Within DFT (r2SCAN), a dangling bond on an As atom bonded to one Al, one Ga and one In, near the interface of Al$_{2}$O$_{3}$ with As-terminated In$_{0.5}$Ga$_{0.5}$As(001) (depth 0.8 Å in In$_{0.5}$Ga$_{0.5}$As from interface 2, between its lower As-terminated (001) face and Al$_{2}$O$_{3}$) (remark: one site in one model; shallow levels aren't counted; the defect moves or rebonds away from this site) is found to have an equilibrium charge state with E$_{F}$ = E$_{VBM}$ of In$_{0.5}$Ga$_{0.5}$As of 1 e and a stable charge state at the CBM of In$_{0.5}$Ga$_{0.5}$As of -1 e.